formula & space group & case & functional & remark & result \\
\hline
amorphous InGaZnO_x (In/Ga/Zn molar ratio 1/3/2) & - & O atom (of a hydroxyl; neighbours Ga at 1.87 Å (which has 4 O), In at 2.20 Å (5 O); H at 0.975 Å; 0.97 Å from the defect) at interstitial H (charge +1; as a hydroxyl; nearest metals Ga at 2.4 Å, In at 2.6 Å, Ga at 2.7 Å, Zn at 2.9 Å and Ga at 3.2 Å) & LAK ΔSCF on r2SCAN geometries & a learned potential made the glass; without the cell's charged background, about 0.2 eV higher per unit of positive charge & O 1s core-level shift (CLS) from the mean O binding energy in the pristine film 1.77 eV \\
monoclinic hafnium dioxide & - & Lu_Hf–Cu_i, charge -2, atom: O with 1 Cu at 2.07 Å, 2 Hf at 2.08 to 2.10 Å, 1 Lu at 2.20 Å and 1 O at 2.52 Å, 2.1 Å from the defect & r2SCAN ΔSCF & such values missed their lab check & oxygen 1s core-electron binding energy minus its value at the same site in the defect-free lattice -0.91 eV; O 1s BE shift referenced to the mean over O sites in the pristine host -1.16 eV; initial-state component of the oxygen 1s XPS chemical shift, referenced to the same crystallographic site in the defect-free host -0.50 eV; final-state contribution to the O 1s core-level shift relative to the same site in the perfect crystal -0.41 eV \\
amorphous gallium-zinc oxide (2:1 Ga:Zn) & - & O atom (of a hydroxyl; neighbours Ga at 2.00 Å (which has 4 O), Zn at 2.01 Å (4 O), Ga at 2.19 Å (3 O); H at 1.008 Å; 1.01 Å from the defect) at interstitial H (charge -1; as a hydroxyl; nearest metals Ga at 2.5 Å, Zn at 2.5 Å, Ga at 2.5 Å, Ga at 2.7 Å and Ga at 2.8 Å) & LAK ΔSCF on r2SCAN geometries & a learned potential made the glass; metals trap two of the electrons; without the cell's charged background, about 0.2 eV higher per unit of positive charge & O 1s core-level shift (CLS) from the mean O binding energy in the pristine film 1.39 eV \\
monoclinic ZrO2 & P21/c & Au on Zr's site, charge -3, atom: O with 2 Zr at 2.00 to 2.22 Å, 1 Au at 2.01 Å and 1 O at 2.45 Å, 2.0 Å from the defect & HSE06 ΔSCF on r2SCAN geometries & such values missed their lab check & oxygen 1s core-electron binding energy minus its value at the same site in the defect-free lattice -0.49 eV; O 1s BE shift referenced to the mean over O sites in the pristine host -0.74 eV \\